Calculations on yttrium dodecaboride in Fm-3m with PBEsol+SOC yield an average DOS within approximately ±0.4 eV of the Fermi level of 0.076 states/eV per atom.